We ran DFT-r2SCAN on Zn<sub>2</sub>Ti<sub>4</sub>O [Fd-3m] and found that its Drude plasma energy ħΩ_p is 1.38 eV, its square root of the mean-square Fermi velocity is 1.51 ×10⁵ m/s and its resistivity–mean free path product (ρλ) is 42.0 ×10⁻¹⁶ Ω m².
We ran DFT-r2SCAN on NiY<sub>10</sub>Si<sub>5</sub> [Fmm2] and found that its Drude plasma energy ħΩ_p is 1.45 eV, its square root of the mean-square Fermi velocity is 1.73 ×10⁵ m/s, its resistivity–mean free path product (ρλ) is 44.2 ×10⁻¹⁶ Ω m², its minimum plasma frequency is 1.40 eV, its largest principal plasma frequency is 1.52 eV and its best-axis ρλ is 39.0 ×10⁻¹⁶ Ω m².
When Zr<sub>7</sub>N<sub>8</sub> [P-1] is calculated with DFT-r2SCAN, the Drude plasma energy ħΩ_p is 4.46 eV, the square root of the mean-square Fermi velocity is 6.49 ×10⁵ m/s, the resistivity–mean free path product (ρλ) is 16.9 ×10⁻¹⁶ Ω m², the minimum plasma frequency is 3.65 eV, the largest principal plasma frequency is 5.15 eV and the best-axis ρλ is 13.0 ×10⁻¹⁶ Ω m².
We ran DFT-r2SCAN on AlZn<sub>3</sub>Ca<sub>2</sub>Ge<sub>4</sub> [P-4m2] and found that its Drude plasma energy ħΩ_p is 4.97 eV, its square root of the mean-square Fermi velocity is 10.6 ×10⁵ m/s, its resistivity–mean free path product (ρλ) is 24.3 ×10⁻¹⁶ Ω m², its minimum plasma frequency is 0.94 eV, its largest principal plasma frequency is 6.05 eV and its best-axis ρλ is 16.7 ×10⁻¹⁶ Ω m².
When InAu<sub>3</sub>Mg<sub>4</sub>Sr<sub>2</sub> [P-4m2] is calculated with DFT-r2SCAN, the Drude plasma energy ħΩ_p is 4.90 eV, the square root of the mean-square Fermi velocity is 6.60 ×10⁵ m/s, the resistivity–mean free path product (ρλ) is 15.0 ×10⁻¹⁶ Ω m², the minimum plasma frequency is 3.18 eV, the largest principal plasma frequency is 5.56 eV and the best-axis ρλ is 11.9 ×10⁻¹⁶ Ω m².
We ran r²SCAN+rVV10 on FeMnY<sub>2</sub> [R3m] and found that its Drude plasma energy ħΩ_p is 2.34 eV, its square root of the mean-square Fermi velocity is 2.53 ×10⁵ m/s, its resistivity–mean free path product (ρλ) is 24.9 ×10⁻¹⁶ Ω m², its minimum plasma frequency is 1.53 eV, its largest principal plasma frequency is 2.66 eV and its best-axis ρλ is 19.0 ×10⁻¹⁶ Ω m².
We ran DFT-r2SCAN on Ga<sub>4</sub>RhLa [Cmcm] and found that its Drude plasma energy ħΩ_p is 4.32 eV, its square root of the mean-square Fermi velocity is 6.84 ×10⁵ m/s, its resistivity–mean free path product (ρλ) is 19.0 ×10⁻¹⁶ Ω m², its minimum plasma frequency is 2.98 eV, its largest principal plasma frequency is 5.44 eV and its best-axis ρλ is 11.6 ×10⁻¹⁶ Ω m².
We ran DFT-r2SCAN on RhNiBaAs<sub>2</sub> [I-4m2] and found that its Drude plasma energy ħΩ_p is 4.27 eV, its square root of the mean-square Fermi velocity is 4.29 ×10⁵ m/s, its resistivity–mean free path product (ρλ) is 12.4 ×10⁻¹⁶ Ω m², its minimum plasma frequency is 3.10 eV, its largest principal plasma frequency is 4.74 eV and its best-axis ρλ is 9.73 ×10⁻¹⁶ Ω m².
We ran DFT-r2SCAN on MnPt6Zn [P4/mmm] and found that its Drude plasma energy ħΩ_p is 5.68 eV, its square root of the mean-square Fermi velocity is 4.98 ×10⁵ m/s, its resistivity–mean free path product (ρλ) is 8.34 ×10⁻¹⁶ Ω m², its minimum plasma frequency is 5.68 eV, its largest principal plasma frequency is 5.69 eV and its best-axis ρλ is 8.33 ×10⁻¹⁶ Ω m².
We ran DFT-r2SCAN on ScZnGa2 [Cmcm] and found that its Drude plasma energy ħΩ_p is 4.40 eV, its square root of the mean-square Fermi velocity is 5.59 ×10⁵ m/s, its resistivity–mean free path product (ρλ) is 15.3 ×10⁻¹⁶ Ω m², its minimum plasma frequency is 4.10 eV, its largest principal plasma frequency is 4.92 eV and its best-axis ρλ is 13.7 ×10⁻¹⁶ Ω m².
We ran DFT-r2SCAN on Mg11Ni4Sn9 [Cmmm] and found that its Drude plasma energy ħΩ_p is 5.18 eV, its square root of the mean-square Fermi velocity is 7.45 ×10⁵ m/s, its resistivity–mean free path product (ρλ) is 14.8 ×10⁻¹⁶ Ω m², its minimum plasma frequency is 4.26 eV, its largest principal plasma frequency is 6.56 eV and its best-axis ρλ is 10.0 ×10⁻¹⁶ Ω m².
We ran DFT-r2SCAN on Ni<sub>2</sub>Er<sub>5</sub>Te<sub>2</sub> [Cmcm] and found that its Drude plasma energy ħΩ_p is 1.67 eV, its square root of the mean-square Fermi velocity is 1.85 ×10⁵ m/s, its resistivity–mean free path product (ρλ) is 36.4 ×10⁻¹⁶ Ω m², its minimum plasma frequency is 1.37 eV, its largest principal plasma frequency is 2.03 eV and its best-axis ρλ is 26.0 ×10⁻¹⁶ Ω m².